First-principles data

r²SCAN predicts that In3PSb2 (I-4m2) (remark: doubtful: so small a gap may close between the k-points) has a calculated band gap of 0.05 eV.
GGA-PBEsol predicts that VTa2CN2 (P3m1) has a calculated band gap of 0.00 eV.
GGA-PBEsol predicts that CdSn2O3 (C2/m) (-2.4% uniaxial strain along [010]) has a calculated band gap of 1.02 eV.
HSE06@PBE gives Cd4SnGeSi2N8 (P1) a calculated band gap of 2.18 eV.
GGA-PBE gives pyrite-type ruthenium diselenide a calculated band gap of 0.26 eV. Experiment gives it a band gap of 0.9 eV.
GGA-PBE predicts that GeSc4Te7 (P-3m1) ((0001) in-plane biaxial strain of +1.6%) has a calculated band gap of 0.47 eV.
HSE gives ordered Mg0.125Zn0.875S0.75Se0.25 (P3m1) ((0001) in-plane biaxial strain of +3%) a calculated band gap of 2.73 eV.
GGA-PBE gives vanadium disilicide (VSi2) (P6422) (with the lattice vectors of NbSi2) a calculated band gap of 0.00 eV. In experiments on unstrained VSi2 (P6222), the band gap is 0 eV (a metal, no gap).